DFT results

Y3MgAgAu2In2 (space group Amm2) by r2SCAN => permittivity at 633 nm (ε1) -3.9, permittivity at 633 nm (ε2) 19
FePt6Zn (space group P4/mmm) by r2SCAN => volume 14.7 Å³ per atom
Bi6TiO8(PO4)2 (space group C2) by r2SCAN => nearest neighbours (P–O) 1.51 Å, nearest neighbours (Ti–O) 1.86 Å, nearest neighbours (Bi–O) 2.19 Å
YMgNi2Ge2 (space group P-3m1) by r2SCAN => resistivity times mean free path along worst axis 17.7 ×10⁻¹⁶ Ω m²
Nb3MnB7 (space group Cmcm) by r2SCAN => shear modulus 208 GPa, Young's modulus 500 GPa, Poisson ratio 0.20, density 6.77 g/cm³, hydrostatic bulk modulus 278 GPa, universal anisotropy index 0.01
C8H11Cl3CuN4O3 (space group P-1) by r2SCAN+rVV10 => electron density of states mass 12 m_e, effective density of conduction states at 300 K 1.1e+21 per cm³, distance to the next conduction band of its spin 0.06 eV, distance to the conduction bottom of the other spin 0.84 eV, hole mass 17 m_e, hole density of states mass 7.8 m_e
BaCo2F6 (space group P-31m) by r2SCAN+U => site moments (Co) 2.65 μB, site moments (F) 0.05 μB
scheelite-type YAsO4 by r2SCAN => electron density of states mass 0.53 m_e, effective density of conduction states at 300 K 9.7e+18 per cm³, distance to the next conduction band 1.29 eV, hole mass 3.7 m_e, hole density of states mass 7.8 m_e, effective density of valence states at 300 K 5.5e+20 per cm³
Mn3RhP2 (space group Pmc21) by r2SCAN => electrons per atom (filled shells, Mn 3d) 5.7, band centre from the Fermi level (filled shells, Mn 3d) -2.99 eV, electrons per atom (filled shells, Rh 4d) 8.3, band centre from the Fermi level (filled shells, Rh 4d) -3.42 eV, electrons per atom (filled shells, P 3p) 4.0, band centre from the Fermi level (filled shells, P 3p) -5.03 eV
MgAu3 (space group P63/mmc) by r2SCAN => reflectance (450 nm) 55 %, reflectance (550 nm) 80 %, reflectance (633 nm) 86 %, reflectance (650 nm) 87 %
CaPtAs (space group I41md) by r2SCAN => mean Bader basin volume (Ca) 13.5 Å³, mean Bader basin volume (Pt) 27.0 Å³, mean Bader basin volume (As) 23.3 Å³
La6RuIr2Au (space group R3) by r2SCAN (remark: metallic, and in good metals electrons carry most of the heat) => bulk over shear modulus 2.64, longitudinal sound speed 2.85 km/s, transverse sound speed 1.43 km/s, mean sound speed 1.60 km/s, Debye temperature 152 K, minimum lattice thermal conductivity 0.32 W/(m K)